| Compound | Space group | Case | Functional | Result |
|---|---|---|---|---|
| CoGeNiSi(001) surface | P21/m | 17.6 Å slab | DFT-PBE | work function Φ 4.46 eV |
| As3B4In4N4P | P3m1 | - | DFT-PBEsol | ρ 5.825 g/cc; average nearest-neighbour interatomic distance 1.829 Å; lattice parameter along the a axis 6.820 Å; c 5.762 Å; mean P–neighbor distance (3 nearest neighbors) 2.042 Å; mean As–neighbor distance (3 nearest neighbors) 2.139 Å |
| Ge3Si2Sn(11-20) surface | P3m1 | 4.0-Å-thick slab passivated with hydrogen | DFT-PBE | calculated energy band gap 2.15 eV |
| AlInSe3 | R32 | - | PET-OMat-S+D3(BJ) (machine-learned potential) | V/N 23.0 Å^3/atom |